Computed values

Within RPBE-D3//r²SCAN+rVV10, SiH2I2 on fluorinated α-Al2O3(0001), bridging F density 15.3 × 10¹⁴ cm⁻² (associative (non-dissociative) adsorption at 0.73 nm⁻²) (remark: not checked against measurements) is found to have an adsorption energy (negative if bound) of -0.38 eV. bare Si(111)-(2×2) with adatoms and rest atoms, with adsorbed HCl (associative (non-dissociative) adsorption at 0.65 nm⁻²) was studied in rev-vdW-DF2//r²SCAN+rVV10 (remark: the same calculation in r2SCAN+rVV10 missed its lab check; at best metastable, as a reacted form is lower in r2SCAN+rVV10), where its adsorption energy (negative if bound) equals -0.39 eV.